Calculated properties

B1WC predicts that neutral Ti on the Ge site (TiGe) in natisite-type Na2TiGeO5 (36-atom supercell) has a calculated largest energy gap near the Fermi level of 5.087 eV and a calculated ε(lowest unoccupied) − ε(highest occupied) of 5.087 eV.
rVV10 gives S-site Sb (SbS) in AsS (space group #12) (on 1 of 24 sublattice sites) an a-axis lattice constant of 13.02 angstrom, a b lattice parameter of 3.470 angstrom, a c-axis length of 4.335 angstrom, an average distance from the impurity site to the 2 nearest atoms of 2.676 angstrom and a ΔV/V (per-atom volumes) of 0.682 %.
HSE gives CaAuAl(10-10) (space group #189) (18.5 Å slab) a work function Φ of 2.63 eV.
r²SCAN gives Zr2CoNiSb2(110) (space group #122) (8.5 Å slab) a mean nearest-neighbor separation of 2.538 angstrom, a z_max − z_min of the slab's atomic positions of 6.859 angstrom and a minimum atomic pair distance r_min of 2.428 angstrom.